Computed values

compound; symmetry; system; method; result
Ru2ZnSi; P4/mmm; (110) surface, 8.2 Å film; PBEsol; mean density of states in a window of roughly ±0.2 eV centred on EF 1.033 states/eV per atom
CoNi₃Si₄; R3; manganese substitutional on cobalt, substitution level 1/4; PBE; mean density of states in a window of roughly ±0.4 eV centred on EF 0.347 states/eV per atom